r²SCAN+rVV10 gives MgHgTe2 (Pmn21) a shear modulus of 13 GPa and a Young's modulus of 35 GPa.
DFT (r2SCAN) predicts that TaNiP (P-62m) has a shear modulus of 95 GPa and a Young's modulus of 251 GPa.